With r²SCAN+SOC, we obtain for a phosphorus atom occupying a sulfur lattice site (P_S) in YbCsS2 in P6_3/mmc, no. 194 (site fraction 1/16) a density of states within about 0.4 eV of the Fermi level of 2.275 states/eV per atom.
With r2SCAN, we obtain for a neutral vacancy on the calcium sublattice (V_Ca) (12-fold site) in Ga9Pt2Ca3 in C2/m, no. 12 (28-site supercell) a density of states within about 0.4 eV of the Fermi level of 0.301 states/eV per atom.